Calculated properties

crystal; case; method; remark; result
gaseous CF3CHI; -; ωB97M-V//ωB97X-D3(BJ); not checked against measurements; EA_ad 2.06 eV
gaseous CH3C(CH)OH; -; ωB97M-V//ωB97X-D3(BJ); not checked against measurements; EA_ad 1.20 eV
gaseous SiO; name: silicon monoxide; PBE0-D3(BJ)//ωB97X-D3(BJ); "not checked against measurements; more diffuse functions might bind the anion more"; "EA_ad 0.25 eV; anion VDE 0.30 eV"
gaseous GaH2(NHMe); name: dihydrido(methylamido)gallium; CCSD(T)//ωB97X-D3(BJ); "not checked against measurements; the ion is at best metastable"; "EA_ad -0.14 eV; anion VDE 0.60 eV"
gaseous ZrI2; name: zirconium diiodide; PBE0-D3(BJ)//ωB97X-D3(BJ); "not checked against measurements; a ground state's spin is unsure"; EA_ad 1.49 eV
gaseous Co(C2Me2)(CO)(NO); name: (2-butyne)(carbonyl)(nitrosyl)cobalt; B2GP-PLYP-D3(BJ)//ωB97X-D3(BJ); "not checked against measurements; the double hybrid and the other functionals disagree"; EA_ad -0.04 eV
gaseous IrBr; name: iridium monobromide; CCSD(T)//ωB97X-D3(BJ); "not checked against measurements; includes a large, rough spin-orbit shift; a ground state's spin is unsure"; "EA_ad 2.05 eV; anion VDE 2.20 eV"
gaseous HfEt(NMe2); name: (dimethylamido)(ethyl)hafnium; B2GP-PLYP-D3(BJ)//ωB97X-D3(BJ); "not checked against measurements; the spin-orbit correction may lower a closed shell slightly too much; more diffuse functions might bind the anion more"; EA_ad 0.12 eV
gaseous AlMe2(OtBu); name: (tert-butoxo)dimethylaluminium; B2GP-PLYP-D3(BJ)//ωB97X-D3(BJ); "not checked against measurements; the ion is at best metastable"; "EA_ad -0.15 eV; anion VDE 0.68 eV"
gaseous GaH2(NiPr2); name: (diisopropylamido)dihydridogallium; B2GP-PLYP-D3(BJ)//ωB97X-D3(BJ); "not checked against measurements; the ion is at best metastable"; "EA_ad -0.11 eV; anion VDE 0.63 eV"
gaseous As4; name: tetraarsenic; ωB97M-V//ωB97X-D3(BJ); not checked against measurements; "EA_ad 0.36 eV; anion VDE 1.37 eV"
gaseous BH(NEt2); name: (diethylamido)hydridoboron; CCSD(T)//ωB97X-D3(BJ); "not checked against measurements; the ion is at best metastable"; "EA_ad -0.01 eV; anion VDE 0.22 eV"